Simulation summary

[r²SCAN] CaTlSeI (space group R3m) (remark: doubtful: it includes the strain energy of another functional's geometry): energy of formation = -1.5 eV/atom
[PET-OMat-S (machine-learned potential)] CaCoRuGe2 (space group I-4m2): energy of formation = -0.5 eV/atom